## first intermediate in the aqueous cleavage of the W-O bond of WO2(OH)-OWO2OH (a cluster model of WO3) by F⁻, 3 further explicit waters, etchant at 1 mol/L, a path on which the metal first binds the new group; at this point: with the bond whole and a new group other than water on the metal
ωB97M-V/SMD//B3LYP-D4 results
WBI of the W–O bond to the leaving group: 0.75
IAO charge on the central W atom: 2.17 e
leaving-oxygen IAO charge: -0.83 e
WBI of the newly formed W–F bond: 0.58

## the first transition state in the aqueous cleavage of the W-O bond of WO2(OH)-OWO2OH (a cluster model of WO3) by H3PO4, 3 further explicit waters, etchant at 1 mol/L, a path on which the metal first binds the new group; at this point: W-O forms
ωB97M-V/SMD//B3LYP-D4 results
WBI of the W–O bond to the leaving group: 0.98
IAO charge on the central W atom: 2.13 e
leaving-oxygen IAO charge: -0.80 e
Wiberg bond index (WBI) for the incipient W–O bond: 0.04